| compound | space group | functional | result |
|---|---|---|---|
| VPtSi | P63/mmc | r2SCAN | density of states at the Fermi level with spin-orbit coupling 0.50 per eV per atom; cohesive energy Ec including the spin-orbit interaction 5.50 eV atom⁻¹ |
| Ba3Sn2S7 | P21/c | r2SCAN+rVV10 | bulk/shear modulus ratio 2.14; longitudinal wave velocity 3.63 km/s; S-wave velocity VS 1.95 km/s; mean sound speed 2.18 km/s; Debye temp. 212 K; theoretical minimum κL 0.45 W/(m K) |
| SrAg2P4O12 | P4/nbm | r2SCAN | bulk/shear modulus ratio 2.55; longitudinal wave velocity 5.35 km/s; S-wave velocity VS 2.71 km/s; mean sound speed 3.04 km/s; Debye temp. 383 K; theoretical minimum κL 1.1 W/(m K) |
| MoO2IBr | Cc | r2SCAN+rVV10 | ΔEf -1.3 eV atom⁻¹ |